Calculations on the reaction Ti-O + NH3 → Ti-NH2 + H-O of one molecule with one Ti-O bond in amorphous TiSi2O6 network (at one 1.93 Å bond picked as typical, with the attacked Ti bonded to 5 O, and the leaving O to 3 Ti at angles of 92° and 128° to the bond, in the product) with r²SCAN+rVV10 (remark: a learned potential made the glass; other bonds change too) yield a Bader charge on Ti at the site of attack of 2.25 e, a Bader charge on the leaving O atom of -1.23 e, a Bader charge of the molecule-derived N of -1.43 e and a Bader charge of the transferred hydrogen of 0.63 e.
With r²SCAN+rVV10, we obtain for the reaction Ti-O + HBr → Ti-Br + H-O of one molecule with one Ti-O bond in amorphous TiO2 network (at one 1.92 Å bond picked for a low transition state, with the attacked Ti bonded to 5 O, and the leaving O to 3 Ti at angles of 101° and 131° to the bond, before the molecule comes) (remark: a learned potential made the glass) a Bader charge on Ti at the site of attack of 2.27 e and a Bader charge on the leaving O atom of -1.22 e.